DFT results

formula, system, method, remark, "ΔEa,app (covered − clean), with gas-phase reference states [eV]"
"bond-breaking step IrF6* → IrF5* + F* on boron-precovered iridium (211), 3.7 B nm⁻²", 1.09 nm² cell, optB88-vdW//rev-vdW-DF2, the same calculation in rev-vdW-DF2 missed its lab check on clean surfaces' barriers; the clean surface was searched harder than the layer; the clean surface's value is doubtful; further bonds break past the saddle, -1.28